formula  case  functional  remark  result
Ti(NMe2)4 adsorbed on bare Ti(0001)  coverage 0.84 per nm², intact  r2SCAN+rVV10  the slab's magnetism is unchecked; the slab's magnetism is probably much exaggerated; at best metastable, as a reacted form is lower in r2SCAN+rVV10  shortest N(adsorbate)-Ti(surface) bond length 2.16 angstrom; largest change in Ti–N bond distance upon adsorption 0.195 angstrom; largest change in C–N bond distance upon adsorption 0.029 angstrom; largest change in C–H bond distance upon adsorption -0.010 angstrom
ZrCp(NMe2)3 adsorbed on bare C54-TiSi2(001)  coverage 0.64 per nm², intact  rev-vdW-DF2  the thin slab distorts; the surface is metastable, as it has a lower form; at best metastable, as a reacted form is lower in r2SCAN+rVV10  shortest N(adsorbate)-Ti(surface) bond length 2.22 angstrom
NEt3 adsorbed on TiN(111), with a full layer of O in the places of the next N  coverage 1.08 per nm², intact  vdW-DF2  an idealized termination; a bond of the surface opens  shortest N(adsorbate)-Ti(surface) bond length 2.20 angstrom
NF<sub>3</sub> on bare tetragonal rutile TiO<sub>2</sub>(110)  coverage 0.87 per nm², intact  r2SCAN+rVV10  -  shortest N(adsorbate)-Ti(surface) bond length 2.55 angstrom; largest change in F–N bond distance upon adsorption -0.018 angstrom